First-principles data

With LC-ωPBE-D3(BJ)/SMD//B3LYP-D4, we obtain for the wet-etch reaction in which aqueous F⁻ breaks the Si-Si bond of silicon modeled as a Si(OH)3-SiH3 cluster (2 added explicit waters, c(etchant) = 1 mol/L, along the associative path) (remark: this method missed its lab check; the change with temperature is unreliable; B3LYP-D4 and ωB97M-V disagree, so the saddle may be misplaced) a log₁₀(k_TST/s⁻¹) per bond (80 °C, [etchant] = 1 M) of 2.6.

Calculations on the aqueous cleavage of the Si-Si bond of Si(OH)3-SiH3 (a cluster model of silicon) by HF2⁻ (3 further explicit waters, etchant at 1 mol/L, associative path) with r2SCAN-D4/SMD//B3LYP-D4 (remark: this method missed its lab check; the change with temperature is unreliable) yield a log₁₀(k_TST/s⁻¹) per bond (80 °C, [etchant] = 1 M) of 4.5.